At the rVV10 level, a 2D sheet of rhombohedral UO₂F₂ (space group R3̄m) (1-layer-thick film) shows a calculated band gap of 2.31 eV.
At the GGA-PBEsol level, a (001) slab of NaCl-type RuH (film thickness 11.9 Å) shows a calculated band gap of 0.00 eV.